ordered Ba₀.₅Sr₀.₅O (P4/mmm, tetragonal); r2SCANh; calculated band gap: 3.37 eV
TiF₃ (Cmmm, orthorhombic); r2SCAN+U; net magnetization: 0.00 Bohr magnetons per atom